At the optB88-vdW//rev-vdW-DF2 level, H2* → 2 H* on C2H5-precovered Ru(0001) (3.9 C2H5/nm²) (1.02 nm² cell) (remark: not checked against measurements; an adsorbed state may be short-lived) shows a ΔE_r (each adsorbed species calculated separately) of -0.47 eV. According to RPBE//rev-vdW-DF2, PF3* → PF2* + F* on the Si-terminated tetragonal MoSi2(112) surface (remark: not checked against measurements) has a ΔE_r (each adsorbed species calculated separately) of -1.53 eV. At the optB88-vdW//rev-vdW-DF2 level, the reaction AlH3Br* → AlH2Br* + H* on Al-terminated γ-TiAl(110) (remark: this method puts whole depositions too far uphill; a bond is so stretched that an adsorbate may be little more than its pieces) shows a ΔE_r (each adsorbed species calculated separately) of -0.25 eV. At the RPBE//r²SCAN+rVV10 level, the etch step *RhBr + *Br → RhBr2(g) (the Rh is an adatom, and takes Br from the terrace) on (111) surface of rhodium carrying 1.0 Br per nm² on the terrace (0.99 nm² cell) (remark: not checked against measurements; its electronic state is in doubt; r2SCAN+rVV10's magnetism here may be an artefact) shows a reaction energy to the adsorbed products, before desorption of -0.23 eV. According to r²SCAN+rVV10, the reaction [C5H7O2]* + Ru(tmm)(CO)3 → [C5H7O2]Ru(tmm)(CO)2* + CO (Ru(tmm)(CO)3 = tricarbonyl(trimethylenemethane)ruthenium) at a full inhibitor layer of acetylacetone (enol) (bound by Hacac + OH* → C5H7O2* + H2O; 3.6 per nm²), less one molecule per cell, on amorphous Al2O3 with 7.2 OH per nm² (1.11 nm² cell) (remark: not checked against measurements; one patch of a glass that a learned potential made; the slab has a lower form) has a reaction energy with the products still adsorbed, referenced to the separated reactants of 0.86 eV and a reaction energy to the fully separated products, referenced to the separated reactants of 0.99 eV. At the r²SCAN+rVV10 level, the reaction C2H4(g) → C2H4* (addition to dangling bonds; one C atom bonds to each site) at neighbouring atoms of two dimers in one row (bare Si and bare Si) on clean Si(001)-2x1 (2.36 nm² cell) (remark: not checked against measurements; a state with two lone dangling bonds may have a lower, spin-polarized form) shows a product energy referenced to the separated reactants of -2.28 eV. According to RPBE//r²SCAN+rVV10, the reaction Me* → CH2* + H* (ligand's decomposition on a metal; following CH4 → Me* + H) on bare Mo(110) surface (1.12 nm² cell) (remark: not checked against measurements) has a ΔE_rxn of -0.11 eV and a ΔE_r to the product at the lowest-energy site found of -0.22 eV. At the r²SCAN+rVV10//rev-vdW-DF2 level, the reaction cyclo[CH2CH2CH2CH2CH]* → cyclo[CH2CH2CH2CHCH]* + H* on N-terminated ε-TaN(10-11) (remark: not checked against measurements) shows a ΔE_r (each adsorbed species calculated separately) of -0.84 eV. According to r²SCAN+rVV10//rev-vdW-DF2, the reaction SiH2N(C(CH3)(NCH(CH3)2))(CH(CH3)2)* → SiHN(C(CH3)(NCH(CH3)2))(CH(CH3)2)* + H* on Ni/Si-terminated NiSi(010) (axes b < a < c) (remark: not checked against measurements) has a ΔE_r (each adsorbed species calculated separately) of -0.10 eV. According to optB88-vdW//rev-vdW-DF2, CH3NC(CH3)O* → CH3C(O)NCH2* + H* on Ni(111) (remark: not checked against measurements) has a ΔE_r (each adsorbed species calculated separately) of 0.06 eV. According to rev-vdW-DF2//r²SCAN+rVV10, the reaction O-H* + Hf(OtBu)4 → O-Hf(OtBu)3* + tBuOH (Hf(OtBu)4 = tetrakis(tert-butoxo)hafnium) on amorphous Ta2O5 with 4.7 OH per nm² (1.27 nm² cell) (remark: not checked against measurements; one patch of a glass that a learned potential made; the slab has a lower form) has a reaction energy with the products still adsorbed, referenced to the separated reactants of -1.95 eV, a reaction energy to the fully separated products, referenced to the separated reactants of -1.13 eV and an E_des of the gaseous product of 0.82 eV. According to optB88-vdW//r²SCAN+rVV10, the reaction SiPh(OMe)3 → C9H13O3Si* + H* (by C-H scission; SiPh(OMe)3 = trimethoxy(phenyl)silane) on pristine W(110) (1.13 nm² cell) (remark: not checked against measurements) has a reaction energy with the products still adsorbed, referenced to the separated reactants of -3.85 eV. According to optB88-vdW//rev-vdW-DF2, CCHCHC(C)CC* dissociation into CCHCHC(C)C* and C* on Ir(211) (remark: not checked against measurements) has a ΔE_r (each adsorbed species calculated separately) of -0.15 eV. According to r²SCAN+rVV10//rev-vdW-DF2, Ta(CH3)3Cl2(a) + H(a) → Ta(CH3)2Cl2(a) + CH4(a) on Al3Ta(110) (Al-terminated) (remark: this method puts whole depositions too far uphill; an adsorbed state has a lower form, perhaps behind a barrier) has a ΔE_r (each adsorbed species calculated separately) of -2.46 eV. According to r²SCAN+rVV10//rev-vdW-DF2, the reaction C2H2* → 2 CH* on Mo/N-terminated β-Mo2N(001) (remark: not checked against measurements) has a ΔE_r (each adsorbed species calculated separately) of -1.10 eV. According to optB88-vdW//rev-vdW-DF2, the elementary step SiH2N(CH3)2* → N(CH3)2* + SiH2* on Ni-terminated δ-phase Ni2Si(100) (b < a < c setting) (remark: not checked against measurements) has a ΔE_r (each adsorbed species calculated separately) of 0.51 eV. According to RPBE//r²SCAN+rVV10, the reaction N-H* + Hf(NMe2)4 → N-Hf(NMe2)3* + HNMe2 (Hf(NMe2)4 = tetrakis(dimethylamido)hafnium) on NH-functionalized TiN(111) with all sites of the next N plane taken by NH (0.93 nm² cell) (remark: not checked against measurements; includes a surface proton's move) has a reaction energy to the fully separated products, referenced to the separated reactants of 1.15 eV. According to r²SCAN+rVV10, the reaction OH* + H2 → H* + H2O on Cu2O(100) with 5.6 bridging OH per nm² (a model of copper's native oxide) (1.43 nm² cell) (remark: not checked against measurements) has a reaction energy to the fully separated products, referenced to the separated reactants of 0.10 eV. At the ωB97M-V//r²SCAN+rVV10 level, the reaction [C6H13S]* + Hf(NMe2)4 → NMe2* + [C6H13S]Hf(NMe2)3 (Hf(NMe2)4 = tetrakis(dimethylamido)hafnium) at a full inhibitor layer of hexanethiol (bound by HexSH + OH* → C6H13S* + H2O; 4.2 per nm²) on amorphous HfO2 with 6.7×10¹⁴ OH/cm² (1.19 nm² cell) (remark: not checked against measurements; one patch of a glass that a learned potential made; the separated products may be too high) shows a reaction energy to the fully separated products, referenced to the separated reactants of 2.19 eV. At the r²SCAN+rVV10 level, the reaction [C4H9O3P]H* + MoOCl4 → [C4H9O3P]MoOCl3* + HCl at a full inhibitor layer of butylphosphonic acid (bound by BuPO3H2 + OH* → PC4H10O3* + H2O; 3.4 per nm²) on amorphous SiO2 with 4.1×10¹⁴ OH/cm² (1.45 nm² cell) (remark: not checked against measurements; a chelated product may be lower; one patch of a glass that a learned potential made; the slab has a lower form) shows a reaction energy to the fully separated products, referenced to the separated reactants of -0.05 eV. At the optB88-vdW//rev-vdW-DF2 level, dissociation of adsorbed AlH3Cl into AlH2Cl* and H* on Al-terminated Al3Ti(110) (remark: this method puts whole depositions too far uphill) shows a ΔE_r (each adsorbed species calculated separately) of -0.10 eV. At the HSE06-D3(BJ)//r²SCAN+rVV10 level, the reaction SiH2* → SiH* + H* (decomposition of an adsorbed fragment; the group's H moves to a surface Si atom that is bonded to its site) bridging neighbouring atoms of two dimers in one row (Si and Si) on otherwise clean Si(001)-2×1, with one P atom just under the site (2.36 nm² cell) (remark: not checked against measurements) shows a ΔE_rxn of 0.12 eV and a ΔE_r to the product at the lowest-energy site found of -0.25 eV. At the RPBE//rev-vdW-DF2 level, the reaction H2O* → OH* + H* on Si-terminated NbSi2(10-12) (remark: not checked against measurements) shows a ΔE_r (each adsorbed species calculated separately) of -1.04 eV. At the RPBE//r²SCAN+rVV10 level, the etch step (*Si)2GeF2 → the surface without it + GeF2(g) (GeF2 leaving; once the site has reacted with 1 F2) on Si0.5Ge0.5(100) 2×1 with a single F bonded to each dimer atom (at a site where one Ge atom starts bonded to F at 1.72, F at 1.77, Si at 2.39, Si at 2.40 Å, 1.22 nm² cell) (remark: not checked against measurements; one random arrangement of the alloy) shows a reaction energy to the adsorbed products, before desorption of 0.99 eV.